{"formula": "VWTa2Te8", "sg": "No. 156", "case": "+1.6% biaxial strain in (0001), no Poisson relaxation", "xc": "rev-vdW-DF2", "near-EF spin polarization [%]": -5.12, "largest atomic spin magnetic moment [μB]": 0.939, "mean in-plane normal stress in the tension-positive convention [GPa]": 2.098}
{"formula": "VHf2S6", "sg": "No. 148", "xc": "rev-vdW-DF2", "near-EF spin polarization [%]": 96.95, "largest atomic spin magnetic moment [μB]": 1.031}
{"formula": "MnAu3NaTe4", "sg": "No. 215", "case": "in the unit cell of NaAu3TiTe4", "xc": "PBEsol", "near-EF spin polarization [%]": 61.44, "largest atomic spin magnetic moment [μB]": 3.379}
{"formula": "Fe2La2O3S2", "sg": "No. 139", "xc": "r2SCAN", "remark": "doubtful: two programs disagree under PBEsol", "near-EF spin polarization [%]": -99.77}
{"formula": "Co3Fe2Mn5", "sg": "No. 123", "xc": "PBEsol", "near-EF spin polarization [%]": 79.14, "largest atomic spin magnetic moment [μB]": 2.637}
{"formula": "VIn2Cl5Br", "sg": "No. 107", "xc": "r2SCAN", "near-EF spin polarization [%]": 97.19, "largest atomic spin magnetic moment [μB]": 1.452}
{"formula": "Nb3TiS4Se4", "sg": "No. 156", "xc": "r2SCAN+D3(BJ)", "near-EF spin polarization [%]": -37.10, "shear modulus (VRH average) [GPa]": 25.62, "aggregate Young's modulus Y (VRH) [GPa]": 65.26, "elastic stiffness constant C11 [GPa]": 162.9, "elastic stiffness constant C12 [GPa]": 53.83, "elastic stiffness constant C13 [GPa]": 9.71}
{"formula": "V2Sn2PtS10", "sg": "No. 164", "xc": "LDA", "near-EF spin polarization [%]": 64.01, "largest atomic spin magnetic moment [μB]": 1.059}
{"formula": "MoNaF6", "sg": "No. 225", "xc": "MS-PBEl", "near-EF spin polarization [%]": 100, "largest atomic spin magnetic moment [μB]": 0.887}
{"formula": "PtCo4Fe", "sg": "No. 191", "case": "[0001], [11-20] shear strain component = +3%", "xc": "r2SCAN+rVV10", "near-EF spin polarization [%]": -64.35, "largest atomic spin magnetic moment [μB]": 3.051, "E_strained − E_unstrained [meV/atom]": 0.604, "shear stress σs [GPa]": 0.359}
{"formula": "CeAg3As2", "sg": "P-3m1", "xc": "PBEsol", "near-EF spin polarization [%]": 86.44, "largest atomic spin magnetic moment [μB]": 0.801}
{"formula": "In4Fe", "sg": "No. 229", "xc": "HSEsol", "near-EF spin polarization [%]": -15.17, "largest atomic spin magnetic moment [μB]": 2.986}